DFT results

r2SCAN meta-GGA run on MoN in Pnma, P trapped at a vacancy of N (remark: not checked against measurements; the small cell strains the interstitial, raising its energy) finished: base-10 logarithm of the number of vacancies per host atom needed to bind half of the phosphorus atoms at 100 °C = -58.9, base-10 logarithm of the number of vacancies per host atom needed to bind half of the phosphorus atoms at 400 °C = -32.5, base-10 logarithm of the number of vacancies per host atom needed to bind half of the phosphorus atoms at 800 °C = -20.3
PBEsol on rescaled r2SCAN geometries run on RhSi in Pnma, P trapped at a vacancy of Si (remark: not checked against measurements; the lowest interstitial has a host atom off its site, which may take a high barrier to reach; in the undisturbed crystal it would dissolve less, bind to vacancies more strongly and perhaps move faster) finished: base-10 logarithm of the number of vacancies per host atom needed to bind half of the phosphorus atoms at 100 °C = -77.0, base-10 logarithm of the number of vacancies per host atom needed to bind half of the phosphorus atoms at 400 °C = -42.6, base-10 logarithm of the number of vacancies per host atom needed to bind half of the phosphorus atoms at 800 °C = -26.6
RPBE on rescaled r2SCAN geometries run on titanium monosilicide in Pnma, P bound to the Si vacancy (remark: not checked against measurements) finished: base-10 logarithm of the number of vacancies per host atom needed to bind half of the phosphorus atoms at 100 °C = -77.6, base-10 logarithm of the number of vacancies per host atom needed to bind half of the phosphorus atoms at 400 °C = -43.2, base-10 logarithm of the number of vacancies per host atom needed to bind half of the phosphorus atoms at 800 °C = -27.2
r2SCAN meta-GGA run on cobalt monosilicide in P213, P bound to the Co vacancy (remark: not checked against measurements) finished: base-10 logarithm of the number of vacancies per host atom needed to bind half of the phosphorus atoms at 100 °C = -45.6, base-10 logarithm of the number of vacancies per host atom needed to bind half of the phosphorus atoms at 400 °C = -25.2, base-10 logarithm of the number of vacancies per host atom needed to bind half of the phosphorus atoms at 800 °C = -15.8